{"compound": "rhombohedral Au2SbTe", "space_group": "R-3m", "method": "DFT-r2SCAN", "states at Fermi level with spin-orbit coupling [per eV per atom]": 0.46}
{"compound": "cubic MnNiPtGa", "space_group": "F-43m", "method": "DFT-r2SCAN", "states at Fermi level with spin-orbit coupling [per eV per atom]": 0.66}
{"compound": "Y2Ir3Si4", "space_group": "Cmce", "method": "DFT-r2SCAN", "states at Fermi level with spin-orbit coupling [per eV per atom]": 0.42, "cohesive energy with spin-orbit coupling [eV/atom]": 6.09}
{"compound": "cubic YMgAgAu", "space_group": "F-43m", "method": "DFT-r2SCAN", "states at Fermi level with spin-orbit coupling [per eV per atom]": 0.55}
{"compound": "monoclinic MnTa6C3S6", "space_group": "C2/m", "method": "DFT-r2SCAN", "states at Fermi level with spin-orbit coupling [per eV per atom]": 0.24, "cohesive energy with spin-orbit coupling [eV/atom]": 6.60}
{"compound": "Ba3BiZr2O9", "space_group": "P-3m1", "method": "DFT-r2SCAN", "states at Fermi level with spin-orbit coupling [per eV per atom]": 0.03}
{"compound": "hexagonal Mg2IrGe", "space_group": "P63/mmc", "method": "DFT-r2SCAN", "states at Fermi level with spin-orbit coupling [per eV per atom]": 0.28}
{"compound": "SrAg2Au3", "space_group": "P6/mmm", "method": "DFT-r2SCAN", "states at Fermi level with spin-orbit coupling [per eV per atom]": 0.35}
{"compound": "orthorhombic SrPa2F11", "space_group": "Ibam", "method": "DFT-r2SCAN", "states at Fermi level with spin-orbit coupling [per eV per atom]": 0.58}
{"compound": "tetragonal MgHf2Mn", "space_group": "P4/mmm", "method": "DFT-r2SCAN", "states at Fermi level with spin-orbit coupling [per eV per atom]": 0.82, "cohesive energy with spin-orbit coupling [eV/atom]": 4.18}
{"compound": "monoclinic Ta2IrSi2", "space_group": "C2/m", "method": "DFT-r2SCAN", "states at Fermi level with spin-orbit coupling [per eV per atom]": 0.29, "cohesive energy with spin-orbit coupling [eV/atom]": 6.77}
{"compound": "monoclinic CsBeTiTe3", "space_group": "P21/m", "method": "r²SCAN+rVV10", "states at Fermi level with spin-orbit coupling [per eV per atom]": 0.10}
{"compound": "BaRhSn2Ge", "space_group": "I4mm", "method": "DFT-r2SCAN", "states at Fermi level with spin-orbit coupling [per eV per atom]": 0.44}
{"compound": "monoclinic Rb3Cu2PuCl9", "space_group": "C2/m", "method": "r²SCAN+rVV10", "states at Fermi level with spin-orbit coupling [per eV per atom]": 0.30}
{"compound": "monoclinic La4PtAsS2", "space_group": "P2/m", "method": "r²SCAN+rVV10", "states at Fermi level with spin-orbit coupling [per eV per atom]": 0.61}
{"compound": "monoclinic PdAu6In2", "space_group": "C2/m", "method": "DFT-r2SCAN", "states at Fermi level with spin-orbit coupling [per eV per atom]": 0.30}